DFT results

| Crystal | Case | Method | Remark | Lattice parameter a [Å] | Cell length c [Å] |
|---|---|---|---|---|---|
| Be-Sn co-doped h-BN-like AlN (16.7% Be, 16.7% Sn of cation sites), constrained to be planar | cell and ions relaxed to zero stress, single Al32Be8Sn8N48 SQS cell | PBEsol | not checked against measurements | 3.283 | 4.428 |
| Al0.75Sc0.25N in the flat-layer P6_3/mmc-type hexagonal structure (planarity imposed), cation sites 6.25% occupied by Hf and 2.08% vacant for charge neutrality | in-plane cell vectors of the wurtzite phase's (0001) plane scaled by 0% biaxial strain, one special quasi-random Al32Sc12Hf3N48 cell | r2SCAN | not checked against measurements | 3.276 | 4.514 |